Formula	Space group	System	Functional	Result
Mo2Pd5Pt5	C2/m	-	DFT (r2SCAN)	mean atomic volume 15.1 Å³/atom
plutonium antimonide (PuSb)	P4/mmm, no. 123	-	r²SCAN+rVV10	mean Bader charge on plutonium atoms 1.17 e; mean Bader charge on antimony atoms -1.17 e
yttrium ruthenium germanide (YRuGe2)	P2_1/m, no. 11	-	DFT (r2SCAN)	yttrium 4d occupation number per atom 2.0; Y 4d-band center vs. E_F (occupied states) -2.52 eV; ruthenium 4d occupation number per atom 7.5; Ru 4d-band center vs. E_F (occupied states) -2.70 eV; germanium 4s occupation number per atom 1.3; Ge 4s-band center vs. E_F (occupied states) -9.27 eV
La2Cu2Al	P4/mbm	-	DFT (r2SCAN)	D(E_F) 0.68 per eV per atom
intermetallic LaPdSn5	P4/mmm, no. 123	-	DFT (r2SCAN)	L* 86; a* coordinate in CIELAB color space 1; CIE 1976 b* coordinate 3; CIELAB chroma 3
Ce2NiO2Se2	P-4m2, no. 115	-	DFT (r2SCAN)	free-carrier plasma frequency 1.07 eV; root-mean-square Fermi velocity 1.00 ×10⁵ m/s; figure of merit ρ_0λ 51.4 ×10⁻¹⁶ Ω m²; plasma frequency along the direction where it is lowest 0.64 eV; Drude plasma energy (maximum over directions) 1.23 eV; ρ × λ (best axis) 39.6 ×10⁻¹⁶ Ω m²
gallium aluminum sulfide (GaAlS3)	Cmc2_1, no. 36	-	r²SCAN+rVV10	gallium 4s occupation number per atom 0.9; mean energy of the filled gallium 4s states measured from the valence band edge -7.35 eV; gallium 4p occupation number per atom 1.7; aluminum 3p occupation number per atom 1.7; sulfur 3p occupation number per atom 4.6; mean energy of the filled sulfur 3p states measured from the valence band edge -2.50 eV
La9Sb5O5	P4/n, no. 85	-	r²SCAN+rVV10	formation energy per atom -2.49 eV per atom
strontium nickel germanide (SrNi6Ge4)	P-6m2, no. 187	-	DFT (r2SCAN)	shortest Ni–Ge distance 2.39 Å; shortest Sr–Ge distance 3.00 Å
LiMg6ScO8	P4/mmm	-	hybrid DFT (HSE06)	calculated SOC-corrected band gap 5.99 eV
intermetallic Ca2Ir4Ga3Sn	P-4m2, no. 115	Mössbauer signal from 119Sn nuclei	DFT (r2SCAN)	Sn isomer shift relative to CaSnO3 or SnO2 1.60 mm/s; Sn quadrupole splitting 0.32 mm/s; Sn-site V_zz -3.84 ×10²¹ V/m²; (V_xx − V_yy)/V_zz at the Sn site 0.00
Ba3AlSi2	P21/c	-	DFT (r2SCAN)	Al-site V_zz 4.46 ×10²¹ V/m²; (V_xx − V_yy)/V_zz at the Al site 0.55; absolute value of eQV_zz/h at the aluminum nucleus 15.8 MHz; position of the highest-frequency peak in the aluminum NQR spectrum 4.51 MHz